DFT results

Task: estimate the HSE06 hybrid DFT result for tetragonal intermetallic Pd₂ZnIn₂ (100) in P4/mbm (3.4 Å film).
Answer: density of states within about 0.2 eV of the Fermi energy 0.469 states/eV per atom

Q: What does DFT-LDA give for monoclinic intermetallic Pt₂Ag (100) in P2₁/m (8.1 Å film)?
A: The work function is 5.22 eV.

Q: What does MACE-MPA-0 (machine-learned potential) give for hexagonal La₂Rh₃Ge (lanthanum rhodium germanide) in P6₃/mmc?
A: The stiffness matrix element C44 is 12.78 GPa, the ν (Hill average) is 0.390, the polycrystalline P-wave velocity is 4.063 km s⁻¹, the transverse sound velocity v_t of the polycrystalline aggregate is 1.726 km s⁻¹ and the Θ_D (elastic) is 216.2 K.

Q: What does optB86b-vdW give for a substitutional Pb impurity at the In site (site 7 of 7) in triclinic In₇AlSb₈ (indium aluminum antimonide) in P1 (1 in 14) (remark: doubtful: it includes the strain energy of another functional's geometry)?
A: The substitutional energy is 0.65 eV.

Q: What does r2SCAN meta-GGA give for a substitutional Ge impurity at the Ga site (site 3 of 3) in monoclinic intermetallic Sr₂Ga₃ in C2/c (1 in 18)?
A: The density of states within about 0.4 eV of the Fermi energy is 0.491 states/eV per atom.

Task: estimate the WC result for WTa4Nb2 in Cm (remark: doubtful: it includes the strain energy of another functional's geometry).
Answer: formation energy -0.01 eV per atom

Task: estimate the r2SCAN meta-GGA result for Si substituting for As in Pd5CuAs in P4/mmm (1 in 4).
Answer: substitutional energy -0.69 eV

Q: What does GGA-PBEsol give for monoclinic F6 Sr1 Te1 (100) in C2/m (13.4 Å film)?
A: The electron affinity χ is 2.74 eV.

Task: estimate the r2SCAN meta-GGA result for a substitutional Ti impurity at the vanadium site in orthorhombic Ca₃VN₃ (calcium vanadium nitride) in Cmcm (1 in 4).
Answer: cell spin magnetic moment 1 μB and highest spin magnetic moment among all atomic sites 0.332 μB

Q: What does HSE06 hybrid DFT give for cubic I1 K2 O6 Y1 (110) in Fm3̄m (5.8 Å film)?
A: The calculated band gap is 3.76 eV.

Q: What does HSE03 give for a nanosheet of monoclinic Hf4 Se8 Te2 Zr1 in Cm (2 layers)?
A: The calculated band gap is 0.30 eV.

Task: estimate the r2SCAN meta-GGA result for tetragonal intermetallic Hf₄VGa₃ (100) in I4/mcm (10.4 Å film).
Answer: density of states within about 0.2 eV of the Fermi energy 0.926 states/eV per atom

Q: What does DD-PBE0 give for orthorhombic Br2 Ca1 Cl1 K1 in Cmcm?
A: The calculated maximum gap around the Fermi energy is 7.486 eV and the calculated gap between the highest occupied and lowest unoccupied levels is 7.486 eV.

Q: What does r2SCAN meta-GGA give for tetragonal Ca₂AgCu₄As₃ (calcium silver copper arsenide) in P4̄m2?
A: The density of states within about 0.4 eV of the Fermi energy is 0.284 states/eV per atom.

Task: estimate the r2SCAN+SOC result for a neutral Ga-on-In antisite in InGa3P2As2 in P-4m2 (32-atom cell, from the pure elements).
Answer: formation energy E_f -0.27 eV

Task: estimate the DFT-LDA result for orthorhombic B1 C3 Ru2 in Fmm2.
Answer: V/N 8.5 Å³/atom

Task: estimate the GGA-PBEsol result for monoclinic intermetallic Mo₃Co₂PtAl₂ in Pm.
Answer: density of states within about 0.4 eV of the Fermi energy 0.935 states/eV per atom

Measurements on CaF2 (Fm-3m) find an ionisation energy of 11.96 eV (printed as work function, Fermi energy plus half the gap).
Task: estimate the GGA-PBEsol result for fluorite CaF₂ (311) (6.5 Å film).
Answer: VBM depth below vacuum 8.08 eV

Task: estimate the GGA-PBEsol result for a neutral Cs monovacancy (next to 6 H) in trigonal Br1 Cs3 H2 in P3̄m1 (24-atom cell, from the pure elements).
Answer: formation energy E_f 2.85 eV

Q: What does r2SCAN meta-GGA give for hexagonal intermetallic Ta₃NbCr₃ in P6̄m2?
A: The V/N is 15.4 Å³/atom.

Task: estimate the DFT-LDA result for YAlCO in P63mc.
Answer: directional harmonic mean hole mass ⟨1/m_h*⟩⁻¹ 0.638 m₀

Task: estimate the GGA-PBEsol result for cubic intermetallic NbMo (001) in Fd3̄m (12.8 Å film).
Answer: work function 3.81 eV

Task: estimate the rVV10 result for monoclinic ZrTaSn₂Se₈ (zirconium tantalum tin selenide) in P2/m.
Answer: density of states within about 0.4 eV of the Fermi energy 0.350 states/eV per atom

Q: What does optPBE-vdW give for trigonal Al6 Ga2 N7 P1 in P3m1 (remark: doubtful: it includes the strain energy of another functional's geometry)?
A: The formation energy is -1.15 eV per atom.